| formula | symmetry | method | remark | formation energy per atom [eV/atom] | experiment |
|---|---|---|---|---|---|
| ordered Al$_{0.5}$Ga$_{0.5}$P$_{0.5}$Sb$_{0.5}$ | Pmc2$_{1}$ | PBEsol+D3(BJ) | - | -0.19 | - |
| In$_{4}$Cu$_{3}$ | Cmmm | GGA-PBEsol | - | 0.08 | - |
| Ga$_{5}$As$_{3}$Se$_{3}$ | Pmm2 | PET-OMAD-S (machine-learned potential) | - | -0.42 | - |
| InCdLaSr | F$\bar{4}$3m | r2SCAN-L | - | -0.46 | - |
| Co$_{2}$W | Cmcm | MS-B86bl | - | 0.06 | - |
| ordered Cs$_{0.5}$K$_{0.5}$LiO | Cm | r²SCAN | - | -1.51 | - |
| Mg2Ge | P-62m | r²SCAN | - | -0.25 | Mg2Ge (Fm-3m): formation enthalpy -27.53 kcal/mol (298 K) |
| Nb4CuSn | I422 | SCAN | doubtful: it includes the strain energy of another functional's geometry | 0.01 | - |
| ZnAu$_{3}$ | P$\bar{6}$m2 | optB86b-vdW | - | -0.09 | - |
| Ta$_{5}$V$_{3}$ | P4/mmm | PET-OMat-S (machine-learned potential) | - | 0.03 | - |
| Cs2ThBr5I | I4mm | r2SCAN+D3(BJ) | - | -2.22 | - |
| C40 vanadium disilicide | - | mBEEF | - | -0.39 | formation enthalpy -30 kcal/mol (298 K) |
| Na$_{2}$CsSb | Fm$\bar{3}$m | r²SCAN | - | -0.51 | - |
| Co$_{5}$Rh | P4/mmm | AM05 | doubtful: it includes the strain energy of another functional's geometry | 0.08 | - |
| YAu3B2 | P6/mmm | LDA | doubtful: it includes the strain energy of another functional's geometry | 0.10 | - |
| ordered In$_{0.2}$Ga$_{0.6}$Al$_{0.2}$Sb | R3m | PET-OMat-S (machine-learned potential) | - | -0.12 | - |
| HfZnLa$_{2}$O$_{6}$ | R$\bar{3}$ | r²SCAN | - | -3.31 | - |
| ordered Mg$_{0.5}$Cd$_{0.25}$Zn$_{0.25}$Te | I$\bar{4}$2m | r2SCAN+rVV10 | doubtful: it includes the strain energy of another functional's geometry | -0.76 | - |
| Hf2Pd3PtAu2 | C222 | RPA@r2SCAN | - | -0.80 | - |
| Y3GaO | Pm-3m | HSE | - | -1.47 | - |
| Ba2Pd2SiGe5 | Amm2 | vdW-DF2 | - | -0.47 | - |
| Cs-K-Zn-Bi compound Cs2K2ZnBi2 | R-3m, #166 | SevenNet-0 (machine-learned potential) | - | -0.33 | - |
| CoLaGe$_{3}$ | I4mm | WC | doubtful: it includes the strain energy of another functional's geometry | -0.67 | - |
| SnGa$_{4}$As$_{2}$Se | I$\bar{4}$2m | LDA | - | -0.26 | - |